DFT results

Crystal & Case & Functional & Remark & Result \\
\hline
gas-phase protolysis Ni(Me-amd)2 + HCOOH → Ni(Me-amd)(HCOO) + HMe-amd & HMe-amd: N,N'-dimethylacetamidine, Me-amd: N,N'-dimethylacetamidinate & ωB97X-D3(BJ) & - & first reactant's reacting Ni–N bond length 1.92 angstrom; Mayer bond order of the first reactant's reacting nickel–nitrogen bond 1.21; q$_{Hirshfeld}$(Ni) in the first reactant 0.18 e; internuclear distance of the reacting H–O bond in the second reactant 0.97 angstrom; H–O Mayer bond order in the second reactant (reacting bond) 0.95 \\
the transition state of the gas-phase silylation Ni(Me-amd)2 + Si2H6 → Ni(Me-amd)(SiH3) + SiH3N(C(CH3)(NCH3))(CH3) & singlet path, step 2 of 2; Me-amd: N,N'-dimethylacetamidinate & ωB97X-D3(BJ) & spin-contaminated & Ni–N separation for the bond that undergoes scission in the reaction 1.92 angstrom; Ni-N Mayer bond order (bond broken by the reaction) 0.70; internuclear distance R(Si-Si) of the bond that undergoes scission 3.16 angstrom; Mayer bond order of the Si-Si bond cleaved in the reaction 0.13; Ni-Si bond distance (bond that forms during the reaction) 2.17 angstrom; Mayer bond order of the Ni–Si bond formed in the reaction 0.76 \\